Computed values

compound; space group; case; functional; remark; result
PbTa₂; I4/mmm, No. 139; -1.2% biaxial strain in the (110) plane; HSE; without LO-TO splitting; highest-frequency Γ mode without LO–TO splitting 172 cm^-1
CoIrW₂; P4/mmm, No. 123; -; r²SCAN; -; "electronic density of states near the Fermi level (within about 0.2 eV) 0.529 states/eV per atom; Fermi-surface average of v_F 5.579 10⁵ m/s; unscreened plasma energy averaged over polarisation directions 6.323 eV; intraband plasma frequency ω_p (E ∥ ab) 6.835 eV; Drude ħω_p (c-axis component) 5.148 eV; (ρλ)_avg over directions 8.552 10⁻¹⁶ Ω m²"